| formula | symmetry | system | theory | remark | ΔE_sub [eV] |
|---|---|---|---|---|---|
| NbO | Pm-3m | S substituting for O, 1 in 12 | WC | doubtful: it includes the strain energy of another functional's geometry | 4.17 |
| WCr₄Ga | #216 | Cd substitutional on Ga, 1 in 4 | PET-OMat-S (machine-learned potential) | - | 1.18 |